Calculated properties

## vacancy-ordered double perovskite Cl6Cs2Te
CHGNet 0.3.0 (machine-learned potential) results
G_Hill: 2.24 GPa
Hill-averaged Young's modulus: 6.07 GPa
C11: 10.08 GPa
C12: 5.47 GPa
C44: 2.19 GPa
ν_VRH: 0.356

## N5Nb2V3 [P-6m2, No. 187]
PET-OMat-S (machine-learned potential) results
G_Hill: 228.2 GPa
Hill-averaged Young's modulus: 556.6 GPa
C11: 626.5 GPa
C12: 160.7 GPa
C13: 160.3 GPa
C33: 774.9 GPa